barium scandium sulfide (BaSc2S4) in Cmcm by DFT (r2SCAN) -> maximum phonon frequency 400 cm⁻¹, ωLO,max at Γ 400 cm⁻¹, DOS-weighted average phonon frequency ωav 198 cm⁻¹, ΘD from the first moment of the phonon DOS 380 K, largest frequency gap in the phonon band structure 0 cm⁻¹, vibrational zero-point energy 36.9 meV per atom